Calculated properties

When a surface Ir atom (bonded to 9 Ir, and to Mo of the adsorbate; 0.1 Å above the adsorbate-free surface's top heavy atom) beside intact adsorbed MoO2Cl2 on bare Ir(111) (coverage 0.98 per nm²) is calculated with r2SCAN ΔSCF on r2SCAN+rVV10 geometries (remark: its lab check passed, but had no case like this; partly dissociated, with a bond stretched by over 18%; at best metastable, as a reacted form is lower), the Ir 4f7/2 core-level binding energy (CLBE, Fermi-level reference, aligned to one measured peak) is 60.54 eV, the ΔBE(Ir 4f7/2) vs. the substrate peak is -0.27 eV, the Ir 4f7/2 BE shift from the substrate line (initial-state part only) is -0.45 eV and the Ir 4f7/2 core-level shift from the substrate line (final-state part only) is 0.18 eV.